DFT results

When Mn3Ru4Al [Pmmm] is calculated with r²SCAN, the elastic stiffness C44 is 61.3 GPa, the elastic stiffness C55 is 158 GPa and the elastic stiffness C66 is 164 GPa. When Cs<sub>3</sub>Mn<sub>3</sub>V<sub>4</sub>O<sub>16</sub> [P-1] is calculated with r2SCAN+U, the effective density of states in the valence band at 300 K is 3.7e+20 per cm³, the energy separation to the next valence band of the same spin is 0.34 eV and the energy separation between the spin-up and spin-down valence-band maxima is 1.49 eV. We ran r²SCAN on SrLuAgS<sub>3</sub> [C2/m] and found that its conduction-band effective mass is 0.44 m_e. We ran r2SCAN+rVV10 on Rb<sub>3</sub>UPu<sub>2</sub>S<sub>6</sub> [C2/m] and found that its μ_0M_s is 0.44 T. We ran HSE on Cd<sub>2</sub>ZnSe<sub>2</sub>S [Cmc2<sub>1</sub>] and found that its computed E<sub>g</sub>^dir is 2.03 eV and its computed energy gap including spin-orbit interaction is 1.97 eV. When Sr<sub>5</sub>Al<sub>3</sub>F<sub>19</sub> [I4/m] is calculated with r²SCAN, the hole effective mass along the c axis is 24 m_e. When YNi<sub>2</sub>Ga<sub>2</sub> [I4/mmm] is calculated with r²SCAN, the cell volume per atom is 16.1 Å³ per atom. When KPbFe<sub>2</sub>Cl<sub>8</sub> [P1] is calculated with r2SCAN+U+rVV10 shifted to the HSE06 gap, the refractive index in the long-wavelength limit is 1.88, the ion-clamped dielectric constant is 3.52, the optical constant n at 589 nm is 1.95, the long-wavelength birefringence is 0.065, the birefringence at 589 nm is 0.083 and the optical absorption edge at 1 μm⁻¹ (direct transitions only) is 1.93 eV.